Task: estimate the r²SCAN ΔSCF on r²SCAN+rVV10 geometries result for a surface W atom (bonded to 10 W, and to Hf of the adsorbate; 0.1 Å below the adsorbate-free surface's top heavy atom) beside intact adsorbed Hf(OMe)4 on adsorbate-free W(110) (0.88 nm⁻² coverage) (remark: its lab check passed, but had no case like this).
Answer: core-level W 4f7/2 binding energy (from the Fermi level, calibrated to one measured line) 30.74 eV, core-level W 4f7/2 binding-energy shift (relative to the substrate's own line) -0.65 eV, initial-state part of the W 4f7/2 shift (relative to the substrate's own line) -0.57 eV and final-state (screening) part of the W 4f7/2 shift (relative to the substrate's own line) -0.08 eV